Computed values

Within rev-vdW-DF2, HfF4 adsorbed on Mo(110), with half a layer of O in threefold hollows (2×1) (coverage 0.89 per nm², intact) is found to have a shortest adsorbate–surface Hf–O distance of 2.27 Å.